Computed values

[rSCAN] rhombohedral GaF3, neutral interstitial gallium (Ga_i), fluorine-rich, 32 atoms/cell (remark: doubtful: it includes the strain energy of another functional's geometry): ΔEf = 16.05 eV